DFT results

Calculations on the (100) surface of Ag2CdGeS4 (space group I-42m) (5.6 Å film) with r2SCAN meta-GGA yield an electron affinity (EA) of 4.5 eV.

With r2SCAN meta-GGA, we obtain for the ordered Ge₀.₅Si₀.₅O₂(010) surface (space group Cmmm, No. 65) (film thickness 6.1 Å) an electron affinity (EA) of 5.0 eV.

Calculations on the As1 Ca2 Cd1 Sb1(100) surface (space group Cmc2₁, No. 36) (film thickness 4.4 Å) with HSEsol yield an electron affinity (EA) of 3.1 eV.

With DFT (PBEsol), we obtain for the Pb2 S3 Sn1(100) surface (space group Imm2, No. 44) (film thickness 8.3 Å) an electron affinity (EA) of 3.6 eV.

With r2SCAN meta-GGA, we obtain for the (11-20) surface of SnGe4Se2Te3 (space group R3m) (4.1 Å film) an electron affinity (EA) of 3.9 eV.

With TASK, we obtain for the Cd2 I7 Tl3(010) surface (space group Pbam, No. 55) (film thickness 22.1 Å) an electron affinity (EA) of 2.9 eV.

Calculations on the Ag1 Ga1 Te2(010) surface (space group P2₁/c, No. 14) (film thickness 12.2 Å) with DFT-LDA yield an electron affinity (EA) of 4.4 eV.

Calculations on the Cu2 Ge1 S2 Se2 Zn1(010) surface (space group Pmn2₁, No. 31) (film thickness 13.2 Å) with HSE12s yield an electron affinity (EA) of 3.8 eV.

Calculations on the Ag1 In2 Na1 Te4(100) surface (space group I4̄2m, No. 121) (film thickness 6.4 Å) with HSE06 hybrid DFT yield an electron affinity (EA) of 3.8 eV.

Calculations on the Ag1 F4 La1(101) surface (space group P4/mmm, No. 123) (film thickness 6.6 Å) with r²SCAN+D3(BJ) yield an electron affinity (EA) of 2.8 eV.

Calculations on the Al1 As1 Ga4 P4(100) surface (space group I4̄m2, No. 119) (film thickness 5.8 Å) with HSE12 yield an electron affinity (EA) of 4.7 eV.

With HSE06 hybrid DFT, we obtain for the rock-salt KBr(001) surface (space group Fm3̄m, No. 225) (film thickness 13.1 Å) an electron affinity (EA) of 1.3 eV. When KBr (Fm-3m) is measured, the electron affinity is 0.8 eV.